formula, space group, system, theory, remark, result
Ti4S2Se5Te, "P3m1, No. 156", -, v2-sregTM, -, density of states within about 0.4 eV of the Fermi level 0.385 states/eV per atom
Mg2ScWO6, "C2/m, No. 12", -, BEEF-vdW, -, density of states within about 0.4 eV of the Fermi level 0.456 states/eV per atom
BaAgS2, P4/mmm, -, HSEsol, -, density of states within about 0.4 eV of the Fermi level 0.210 states/eV per atom
FrRbSeS3, "Cm, No. 8", -, SG4, -, density of states within about 0.4 eV of the Fermi level 0.500 states/eV per atom
Ta3P5, "Cmcm, No. 63", -, HSE06, -, density of states within about 0.4 eV of the Fermi level 0.438 states/eV per atom
Ta6C5, "C2/m, No. 12", -, BEEF-vdW, -, density of states within about 0.4 eV of the Fermi level 0.327 states/eV per atom
cobalt aluminide, "P213, No. 198", -, rVV10, -, density of states within about 0.4 eV of the Fermi level 0.914 states/eV per atom
cubic In5AgS8, -, -, PBEsol, -, density of states within about 0.4 eV of the Fermi level 0.244 states/eV per atom; highest zone-centre vibration of the computed cell 360.7 cm⁻¹
W3VSe4Te4, "Pmm2, No. 25", -, HSE06, -, density of states within about 0.4 eV of the Fermi level 0.176 states/eV per atom
BaSr3Ni4Si4, "I4mm, No. 107", "+2.25% biaxial strain in the (100) plane, other dimensions held", r²SCAN+SOC, -, "density of states within about 0.4 eV of the Fermi level 0.671 states/eV per atom; energy relative to the unstrained cell 5.249 meV/atom; mean in-plane stress, positive in tension 1.483 GPa"
Cr3Si-type Nb3Pt, -, -, TPSS, -, density of states within about 0.4 eV of the Fermi level 1.103 states/eV per atom
Ti7MnGe4, "C2/m, No. 12", -0.8% biaxial strain in the (001) plane, LDA, -, density of states within about 0.4 eV of the Fermi level 0.718 states/eV per atom
Sn3Si3GeC3, "Cm, No. 8", -, PBEsol, -, density of states within about 0.4 eV of the Fermi level 0.189 states/eV per atom; highest zone-centre vibration of the computed cell 754.6 cm⁻¹
Ti4Mo4C3N, "I4mm, No. 107", -, HISS, -, density of states within about 0.4 eV of the Fermi level 0.225 states/eV per atom
YPbGe, "Pm, No. 6", -, optB88-vdW, doubtful, density of states within about 0.4 eV of the Fermi level 0.460 states/eV per atom
MoNb5N6, "P-6m2, No. 187", -, HSE06, -, density of states within about 0.4 eV of the Fermi level 0.199 states/eV per atom
Sr3ZnCuO5, "Imm2, No. 44", -, LDA, -, density of states within about 0.4 eV of the Fermi level 0.077 states/eV per atom
Cs2ZnCl2F3, "Cmmm, No. 65", -, HSE06, -, density of states within about 0.4 eV of the Fermi level 0.324 states/eV per atom; shear modulus (Hill average) 11.69 GPa; Young's modulus (Hill average) 30.05 GPa; highest zone-centre vibration of the computed cell 481.8 cm⁻¹; Poisson's ratio (Hill average) 0.285; longitudinal speed of sound in a polycrystal 3.111 km/s
AuAl, "P4/nmm, No. 129", -, HSE06, -, density of states within about 0.4 eV of the Fermi level 0.251 states/eV per atom
MgCd3B8, "P6/mmm, No. 191", -, BEEF-vdW, -, density of states within about 0.4 eV of the Fermi level 0.231 states/eV per atom; shear modulus (Hill average) 64.01 GPa; Young's modulus (Hill average) 167.1 GPa; elastic constant C11 346.7 GPa; elastic constant C12 95.84 GPa; elastic constant C13 58.37 GPa
Hf2V, P4/nmm, -, LAK, -, density of states within about 0.4 eV of the Fermi level 1.115 states/eV per atom
Mg3CdZr4Zn4, "I4mm, No. 107", -, PBEsol, -, density of states within about 0.4 eV of the Fermi level 0.553 states/eV per atom; highest zone-centre vibration of the computed cell 268.7 cm⁻¹; energy of mixing from MgZrZn and CdZrZn in the P4/nmm structure -17.25 meV/atom
Zr3NbPd8, "C2/m, No. 12", -, PBEsol, -, density of states within about 0.4 eV of the Fermi level 0.532 states/eV per atom
CuPdAu7, "P312, No. 149", -, MS1, -, density of states within about 0.4 eV of the Fermi level 0.318 states/eV per atom